zincite (zinc(II) oxide), Na_{Zn}-V_{O} complex, charge -1, atom: Na with 3 O at 2.16 to 2.18 Å, part of the defect by r2SCAN ΔSCF (remark: such values missed their lab check, which had only other elements) => ΔEB(Na 1s) relative to Na_Zn (q = -1) 0.45 eV, initial-state term of ΔEB(Na 1s) (reference: Na on the Zn site, defect charge -1) 0.68 eV, final-state contribution to the Na 1s core-level shift relative to Na on the Zn site in charge state -1 -0.23 eV
silicon-I, Ga_{Si}-Naᵢ complex, charge 0, atom: Na with 1 Ga at 2.50 Å and 9 Si at 2.53 to 2.79 Å, part of the defect by PBEsol ΔSCF on r2SCAN geometries (remark: such values missed their lab check, which had only other elements; one k-point can split like atoms by about 0.3 eV) => Na 1s XPS chemical shift vs. interstitial Na (q = +1) -0.48 eV